Task: estimate the Stillinger-Weber (force field) result for the (11-20) surface of Cd4SSeTe2 (R3m) (11.0 Å film).
Answer: surface energy σ 0.6 J/m2

Q: What does PET-OMat-S (machine-learned potential) give for the NiPd(11$\bar{2}$0) surface (R$\bar{3}$m) (5.4 Å thin film)?
A: The surface energy σ is 1.8 J/m2.

Q: What does RPBE give for the (11-20) surface of MoTiC2 (P-6m2) (3.6 Å film) (remark: doubtful: it includes the strain energy of another functional's geometry)?
A: The surface energy σ is 1.9 J/m2.

Task: estimate the DFT-LDA result for the AgCuF$_4$(001) surface (P2$_1$/c) (11.4 Å thin film) (remark: doubtful: it includes the strain energy of another functional's geometry).
Answer: surface energy σ 0.3 J/m2